First-principles data

formula & symmetry & theory & result \\
\hline
Fm-3m PbTe(110) on Pnma GdScO3(100), fit 2 & - & r2SCAN+rVV10 & work of separation 0.645 J/m²; shortest distance across 2.41 Å; interface dipole 0.436 eV \\
WSi2N4/Mo0.75W0.25Se2 van der Waals heterostructure & - & r2SCAN+rVV10 & binding energy 19.1 meV/Å²; spacing 3.38 Å; interface dipole -0.153 eV \\
silver metasilicate & P212121, orthorhombic & HSE & calculated band gap 2.02 eV \\
film of tetragonal V3B2(110) on hexagonal LaZn5(10-10) & - & r2SCAN+rVV10 & work of separation 3.57 J/m²; shortest distance across 2.43 Å; contact potential 0.839 eV \\